{"formula": "clean Ir(111)", "case": "reaction GaMe3 → GaMe2* + Me* (dissociative adsorption), 1.02 nm² supercell", "xc": "rev-vdW-DF2//r²SCAN+rVV10", "remark": "not checked against measurements", "energy of reaction, from isolated reactants to product [eV]": -1.98}
{"formula": "gas-phase reaction InMe2(NCO) → InMe2 + NCO", "xc": "ωB97M-V//PBE0-D3(BJ)", "remark": "not checked against measurements", "enthalpy of bond dissociation at 298 K [kJ/mol]": 405.5, "Gibbs free energy of reaction at 298 K and 1 bar [kJ/mol]": 358, "Gibbs free energy of reaction at 500 K and 1 bar [kJ/mol]": 324, "Gibbs free energy of reaction at 700 K and 1 bar [kJ/mol]": 289}
{"formula": "an isolated pair of neutral Ar atoms", "case": "lowest electronic state found, spin-unrestricted", "xc": "scalar-relativistic r²SCAN", "number of spin-up minus spin-down electrons with the atoms 0.15 Å apart": 2, "number of spin-up minus spin-down electrons with the atoms 0.2 Å apart": 4, "number of spin-up minus spin-down electrons with the atoms 0.25 Å apart": 4, "number of spin-up minus spin-down electrons with the atoms 0.3 Å apart": 2, "number of spin-up minus spin-down electrons with the atoms 0.35 Å apart": 2, "number of spin-up minus spin-down electrons with the atoms 0.4 Å apart": 2}
{"formula": "Si(100)-(2×1) with two H atoms per dimer, one at each end", "case": "B atom (in B2H5; bonded to 3 H and B, and to Si of the surface) of the adsorbed product of the step Si-H* + B2H6 → Si-B2H5* + H2, surface coverage 0.85 nm⁻²", "xc": "r²SCAN on r²SCAN+rVV10 geometries", "remark": "the product may have lower forms", "ground-state QTAIM charge of B [e]": 0.76}
{"formula": "BPSG (Si28B6P4O75 model, Si:B:P = 14:3:2)", "case": "reaction Si-O + NH3 → Si-NH2 + H-O of one molecule with one Si-O bond, single site chosen for low TS energy, bond length: 1.66 Å, attacked Si coordination: 4 O, leaving O coordination: 1 P + 1 Si, bond angle at that O: 123°", "xc": "r²SCAN+rVV10", "remark": "not checked against measurements; the glass is a bond-switching model; other bonds change too; includes a lasting rearrangement of the glass", "E(pre-reaction complex) − E(empty glass) − E(free molecule) [eV]": -0.64}
{"formula": "amorphous InGaZnO4", "case": "H atom (neighbours Zn at 1.68 Å (which has 4 O), Zn at 1.79 Å (4 O), In at 2.16 Å (5 O); nearest O at 2.40 and 2.45 Å) at interstitial H (charge -1; as H on metal; nearest metals Zn at 1.7 Å, Zn at 1.8 Å, In at 2.2 Å, Zn at 2.5 Å and In at 3.2 Å)", "xc": "HSE06 on r²SCAN geometries", "remark": "such values missed their lab check, which had only other elements; a learned potential made the glass; usually not the lowest form at this charge", "²H C_Q [MHz]": 0.030, "EFG asymmetry parameter η": 0.89}
{"formula": "In-Ga-Zn oxide (amorphous, 1:2:1 metal atomic ratio)", "case": "O atom (bonded to 4 In; 3.19 Å from the defect) at an O vacancy holding one H (charge +1; as H on metal; the missing O was bonded to 1 In, 2 Ga and 1 Zn; nearest metals Ga at 1.8 Å, In at 2.0 Å, Ga at 2.5 Å, Zn at 2.6 Å and Ga at 3.7 Å)", "xc": "r²SCAN", "remark": "such values missed their lab check; a learned potential made the glass", "nuclear quadrupole coupling constant C_Q of ¹⁷O [MHz]": 1.70, "EFG asymmetry parameter η": 0.60}
{"formula": "In-Ga-Zn oxide (amorphous, 3:1:1 metal atomic ratio)", "case": "In atom (bonded to 7 O; 2.77 Å from the defect) at interstitial H (charge +1; as a hydroxyl; nearest metals In at 2.4 Å, In at 2.8 Å, Zn at 2.8 Å, In at 2.8 Å and In at 2.9 Å)", "xc": "HSE06 on r²SCAN geometries", "remark": "such values missed their lab check, which had only other elements; a learned potential made the glass", "¹¹⁵In nuclear quadrupole coupling constant (C_Q) [MHz]": -219}
{"formula": "vacant O site near the boundary between non-crystalline Al2O3 and non-crystalline InGa3Zn2O8", "case": "1.3 Å into the amorphous Al2O3 from interface 2, total charge +1, reaction: H in the O vacancy → the vacancy + H on a nearby anion", "xc": "HSE", "remark": "one path at one site in one model; not checked against measurements", "forward activation energy [eV]": 1.84, "back-reaction barrier, E_b,rev [eV]": 0.90, "reaction energy [eV]": 0.94}
{"formula": "gaseous ZrCp(NMe2)2", "case": "name: (cyclopentadienyl)bis(dimethylamido)zirconium", "xc": "B2GP-PLYP-D3(BJ)//ωB97X-D3(BJ)", "remark": "not checked against measurements", "vertical ionization energy [eV]": 5.29, "adiabatic ionization energy (AIE) [eV]": 5.14}
{"formula": "Ga on the Al site at the 180° domain boundary on the (11-20) plane in wurtzite AlN", "case": "armchair inversion domain wall, charge state q = 0, areal defect density 1/(107 Å²), flat-wall motion", "xc": "r²SCAN+rVV10", "remark": "not checked against measurements", "energy barrier for the domain wall to step through the defect in the easier direction [eV]": 2.046, "harder-direction activation barrier for a domain-wall step across the defect [eV]": 2.046, "overall DW propagation barrier across the defect site (easier direction) [eV]": 2.163, "maximum cumulative energy rise as the domain wall passes the defect, harder direction [eV]": 2.163, "total barrier to moving the same area of domain wall with no defect present [eV]": 2.042}
{"formula": "tungsten incorporated on the ruthenium sublattice at the Σ5 (310) symmetric tilt grain boundary about [001] in CsCl-type RuAl", "case": "with 1.18 solute atoms per square nanometre", "xc": "PBEsol + Landauer transport", "remark": "the same calculation in r2SCAN missed its lab check on pure metals' clean boundaries; may not be converged", "solute-induced increase in specific grain boundary resistance [fΩ m²]": -0.010, "specific resistance [fΩ m²]": 2.24, "mean electron reflection probability [%]": 74.6, "conductance per area from the Landauer formula [×10¹⁵ S/m²]": 0.3332}
{"formula": "one Ir atom on free-standing monolayer 1H-WSe2 with one W vacancy", "case": "where it lands from above", "xc": "r²SCAN+rVV10", "remark": "this method missed its lab check", "signed height from the midplane of the layer, positive above [angstrom]": 2.42}
{"formula": "aqueous reaction in which water splits the Si-N bond of SiH2(NH2)-NHSiH3 (a molecular model of polysilazane or H-rich nitride)", "case": "associative mechanism, in pure water, 3 extra water molecules treated explicitly", "xc": "ωB97M-V/SMD//B3LYP-D4", "remark": "this method missed its lab check; the change with temperature is unreliable; ωB97M-V's Si-N barriers are far below those from measured etch rates", "ΔG‡(80 °C, largest rise from reactants or any earlier minimum) [kJ/mol]": 91.9, "log10 of the Eyring rate constant per bond (s⁻¹) in pure water at 80 °C": -0.7, "ΔG‡(160 °C, largest rise from reactants or any earlier minimum) [kJ/mol]": 105.7, "log10 of the Eyring rate constant per bond (s⁻¹) in pure water at 160 °C": 0.2}
{"formula": "L10 InMg", "xc": "r²SCAN with spin–orbit coupling", "remark": "not checked against measurements", "dimensionless electron–phonon coupling λ_el-ph": 0.494, "λ_tr along the a axis": 0.435, "transport EPC constant λ_tr (c axis)": 0.449, "logarithmically averaged phonon energy ħω_log [meV]": 10.6}
{"formula": "substitutional fluorine impurity (F_O) in an amorphous oxide of Ga and Zn in the atomic ratio 2:1", "case": "charge -1, as a fluoride ion, with two electrons trapped near it, with F bonded to Ga at 1.85 Å, Zn at 2.12 Å", "xc": "r²SCAN", "remark": "a learned potential made the glass", "highest harmonic frequency from a partial Hessian of the defect atoms only [cm^-1]": 475, "q_Bader of that F [e]": -0.80}
{"formula": "O vacancy in the near-interface region of crystalline monoclinic HfO2(001) on amorphous SiO2", "case": "5.9 Å into the monoclinic HfO2 from interface 1, total charge +1, reaction: H in the O vacancy → the vacancy + H on a nearby anion", "xc": "r²SCAN", "remark": "one path at one site in one model; a doubtful saddle; no saddle lies above both ends; only H's modes are counted; not checked against measurements", "zero-point energy contribution to the forward reaction barrier for hydrogen (¹H) [eV]": 0.043, "zero-point vibrational energy (ZPVE) correction to the forward barrier height, deuterium case [eV]": 0.030, "zero-point correction to the reverse barrier with hydrogen [eV]": 0.000, "zero-point vibrational energy correction to the reverse activation barrier, deuterium isotope [eV]": 0.000, "zero-point energy correction to the reaction energy, with hydrogen [eV]": 0.043, "ΔZPE of reaction for D [eV]": 0.030}
{"formula": "Ta", "sg": "Im-3m", "case": "interstitial F (F_i) diffusion, exposed to HF and H2 at 1 bar each, extrapolated from infinite dilution, ignoring compound formation", "xc": "r²SCAN + harmonic transition-state theory", "remark": "not checked against measurements", "log₁₀ of the permeability Φ (atoms m⁻¹ s⁻¹) at 100 °C": -1.4, "log₁₀ of the permeability Φ (atoms m⁻¹ s⁻¹) at 400 °C": 7.1, "log₁₀ of the permeability Φ (atoms m⁻¹ s⁻¹) at 800 °C": 11.1}
{"formula": "gaseous SiOClBr⁺", "case": "doublet, cation of: bromochlorooxosilicon", "xc": "ωB97X-D3(BJ)", "d(Si–O) [angstrom]": 1.617, "d(Si–Cl) [angstrom]": 1.938, "d(Si–Br) [angstrom]": 2.085, "angle subtended at Si by Br and Cl [°]": 127, "angle subtended at Si by Br and O [°]": 116, "angle subtended at Si by Cl and O [°]": 116}
{"formula": "Ga2O3", "sg": "C2/m", "case": "isostructural with β-Ga2O3, a > c > b, 104° between a and c, shear plane (100), shear direction [001], remaining stresses relaxed", "xc": "r²SCAN", "interatomic distance of the most elongated Ga-O neighbor pair at 17.5% applied shear strain [angstrom]": 2.098, "interatomic distance of the most elongated Ga-O neighbor pair at 21% applied shear strain [angstrom]": 2.165, "interatomic distance of the most elongated Ga-O neighbor pair at 21.9% applied shear strain [angstrom]": 2.211, "interatomic distance of the most elongated Ga-O neighbor pair at 22.3% applied shear strain [angstrom]": 2.246}
{"formula": "bare (010) surface of NiSi (space group Pnma, b < a and b < c)", "case": "Si atom (in Cl3Si; bonded to 3 Cl, and to Si of the surface) of reacted SiCl4 (split into Cl3Si (on Ni and Si) and Cl (on Si)), surface coverage 0.89 nm⁻²", "xc": "RPBE ΔSCF on r²SCAN+rVV10 geometries", "remark": "its lab check passed, but had no case like this; the thin slab distorts; the surface is metastable, as it has a lower form; other products may be lower", "Fermi-referenced Si 2p3/2 XPS binding energy calibrated to a single measured peak [eV]": 101.85, "binding energy offset of the silicon 2p3/2 photoemission peak from the substrate's own peak [eV]": 2.17}
{"formula": "isolated Mo⁰–Os⁰ atom pair", "case": "lowest state found, head-on (180° c.m. scattering), c.m. energies", "xc": "scalar-relativistic MP2", "remark": "not checked against measurements; lacks spin-orbit coupling, which matters here; far from CCSD(T), as second order isn't enough", "r_min at 10 eV [angstrom]": 1.487, "r_min at 30 eV [angstrom]": 1.356}
{"formula": "gaseous Ge(SiH3)3", "case": "name: tris(silyl)germanium", "xc": "binary-encounter-Bethe (BEB) theory on Hartree-Fock orbitals with an ωB97M-V threshold", "remark": "not checked against measurements", "total cross section for ionization by electron impact at 8 eV [Å²]": 0.0843, "total cross section for ionization by electron impact at 10 eV [Å²]": 0.518, "total cross section for ionization by electron impact at 12 eV [Å²]": 1.50, "total cross section for ionization by electron impact at 15 eV [Å²]": 3.86, "total cross section for ionization by electron impact at 20 eV [Å²]": 8.23, "total cross section for ionization by electron impact at 30 eV [Å²]": 13.9}
{"formula": "gas-phase dissociative electron attachment e⁻ + ZnMe(NCO) → ZnMe⁻ + NCO", "xc": "CCSD(T)//ωB97X-D3(BJ)", "remark": "not checked against measurements", "thermochemical threshold E_th(0 K) [eV]": 3.92}